Computed values

[LDA] CuZnO2 in P3m1, neutral Cu vacancy, 36-atom cell: density of states within about 0.4 eV of the Fermi level = 0.605 states/eV per atom